A surface In atom (bonded to 5 O, and to Cl of the adsorbate; 0.8 Å below the adsorbate-free surface's top heavy atom; one of 2 alike) beside reacted SiHCl3 (split into Cl2HSi (on O) and Cl (on In)) on clean bixbyite In$_{2}$O$_{3}$(111) surface (adsorption density 0.56 nm⁻²) was studied in PBEsol ΔSCF on r²SCAN+rVV10 geometries (remark: its lab check passed, but had no case like this; its calibration, in a metal, may not carry over; other products may be lower), where its In 3d5/2 binding energy (referenced to the vacuum level of the adsorbate-free surface, calibrated to one measured line) equals 449.29 eV.

Within r²SCAN ΔSCF on r²SCAN+rVV10 geometries, an In atom (in C2H6In; bonded to 2 C, and to 2 Co of the surface) of the adsorbed product of the step InMe3 → InMe2* + Me* on clean (0001) surface of cobalt (adsorption density 1.19 nm⁻²) (remark: its lab check passed, but had no case like this; its calibration, in a metal, may not carry over; the product may have lower forms) is found to have an In 3d5/2 core-level binding energy relative to E$_{F}$ (calibrated against one experimental peak) of 443.60 eV.

Within r²SCAN ΔSCF on r²SCAN+rVV10 geometries, an In atom (in CH3In; bonded to C, and to 4 O of the surface) of the adsorbed product of the step O-H* + O-InMe2* → (O)2InMe* + CH4 (earlier: InMe3 binds at O-H and loses Me as CH4) on hydroxylated rutile SnO$_{2}$(110) with surface densities of 4.7 terminal and 4.7 bridging OH per nm² (adsorption density 0.78 nm⁻²) (remark: its lab check passed, but had no case like this; its calibration, in a metal, may not carry over; the product may have lower forms) is found to have an In 3d5/2 binding energy (referenced to the vacuum level of the adsorbate-free surface, calibrated to one measured line) of 450.34 eV.

Within PBEsol ΔSCF on r²SCAN+rVV10 geometries, an In atom (in C2H6In; bonded to 2 C, and to 2 O of the surface) of the adsorbed product of the step O-H* + InMe3 → O-InMe2* + CH4 on GaN(0001), with OH on three in four of the top Ga atoms and H2O on the rest (coverage 0.95 per nm²) (remark: its lab check passed, but had no case like this; the slab has an unscreened polarization field; the surface is metastable, as it has a lower form; the slab's own field lowers the top's lines by roughly 0.2 eV against the substrate's; its calibration, in a metal, may not carry over; the product may have lower forms) is found to have an In 3d5/2 binding energy (referenced to the vacuum level of the adsorbate-free surface, calibrated to one measured line) of 449.50 eV.